{"formula": "a-SiO2 (4.1 OH/nm²)", "case": "reaction O-[C4H12NSi]* + Ru(EtCp)(NC4H4) → O-Ru(NC4H4)* + [C4H12NSi]EtCp (Ru(EtCp)(NC4H4) = (ethylcyclopentadienyl)(pyrrolyl)ruthenium) at a full inhibitor layer of bis(dimethylamino)dimethylsilane (bound by SiMe2(NMe2)2 + H* → SiC4H12N* + C2H7N; 2.1 per nm²), lateral cell area 1.45 nm², under 10 Pa of gas", "xc": "transition-state theory on rev-vdW-DF2//r2SCAN+rVV10", "remark": "not checked against measurements; a higher saddle may lie on the way; from a constrained structure, not a true saddle; one patch of a glass that a learned potential made; the slab has a lower form; with estimated vibrations", "log10 of the site-normalized net reaction rate in s⁻¹ at 150 °C, with competing channels neglected": -38.6, "log10 of the site-normalized net reaction rate in s⁻¹ at 250 °C, with competing channels neglected": -31.6, "log10 of the site-normalized net reaction rate in s⁻¹ at 350 °C, with competing channels neglected": -26.9}